According to r²SCAN, BaY$_{2}$Si$_{3}$O$_{10}$ (P2$_{1}$/m) (evaluated at temperature T = 600 K) has a lattice thermal conductivity κ$_{L}$ in the a direction of 1.8 W/m·K, a lattice thermal conductivity along the b axis of 1.8 W/m·K and a κ$_{L}$ along c of 2.0 W/m·K.

At the r2SCAN+rVV10 level, Sr$_{6}$Te$_{3}$Se$_{2}$S (C2/m) (evaluated at temperature T = 300 K) shows a phonon thermal conductivity of 5.4 W/m·K, an isotopically pure κ$_{ph}$ of 5.5 W/m·K, a κ$_{lat}$ (grain size 100 nm) of 3.5 W/m·K, a phonon thermal diffusivity of 4.4 mm²/s, a volumetric specific heat at constant volume of 1.22 MJ/(m³ K) and a heat-capacity-weighted anharmonic linewidth (% of frequency) of 1.1.

At the r²SCAN level, matlockite-type NdOCl (evaluated at temperature T = 600 K) shows a lattice thermal conductivity κ$_{L}$ in the a direction of 3.8 W/m·K, a lattice thermal conductivity along the b axis of 3.8 W/m·K and a κ$_{L}$ along c of 1.1 W/m·K.

At the r2SCAN+rVV10 level, BaSi$_{2}$As$_{2}$ (P4$_{2}$mc) (evaluated at temperature T = 600 K) shows a phonon thermal conductivity of 1.3 W/m·K, an isotopically pure κ$_{ph}$ of 1.4 W/m·K, a κ$_{lat}$ (grain size 100 nm) of 0.92 W/m·K, a phonon thermal diffusivity of 0.83 mm²/s, a volumetric specific heat at constant volume of 1.62 MJ/(m³ K) and a heat-capacity-weighted anharmonic linewidth (% of frequency) of 2.6.

At the r²SCAN level, GaGeO3 (P-31m) (at 300 K) shows a phonon thermal conductivity of 27 W/m·K, an isotopically pure κ$_{ph}$ of 27 W/m·K, a κ$_{lat}$ (grain size 100 nm) of 11 W/m·K, a phonon thermal diffusivity of 11 mm²/s, a volumetric specific heat at constant volume of 2.44 MJ/(m³ K) and a heat-capacity-weighted anharmonic linewidth (% of frequency) of 1.3.

At the r²SCAN level, PbTeO3 (P41) (at 300 K) shows a lattice thermal conductivity κ$_{L}$ in the a direction of 0.70 W/m·K, a lattice thermal conductivity along the b axis of 0.70 W/m·K and a κ$_{L}$ along c of 0.76 W/m·K.

At the r2SCAN+U level, Ni2Si(P2O7)2 (C2/c) (at 600 K) shows a lattice thermal conductivity κ$_{L}$ in the a direction of 2.0 W/m·K, a lattice thermal conductivity along the b axis of 1.9 W/m·K and a κ$_{L}$ along c of 2.0 W/m·K.

At the r2SCAN+U level, ilmenite-type CoMnO$_{3}$ (evaluated at temperature T = 600 K) shows a lattice thermal conductivity κ$_{L}$ in the a direction of 8.8 W/m·K, a lattice thermal conductivity along the b axis of 8.8 W/m·K and a κ$_{L}$ along c of 6.6 W/m·K.